rhenium (Re) [P63/mmc], Cr dissolved | DFT (r2SCAN) (remark: this method missed its lab check on differences between solutes) | Q_vac (equilibrium, from the most stable site) 4.72 eV
zirconium (Zr) [P63/mmc], Ge dissolved | DFT (r2SCAN) (remark: this method missed its lab check on differences between solutes) | Q_vac (equilibrium, from the most stable site) 3.17 eV